Calculated properties

ordered W0.5Mo0.5O3, 2D slab, +1.5% biaxial strain in its plane / HSE06@PBE (remark: doubtful) / ionization energy 9.99 eV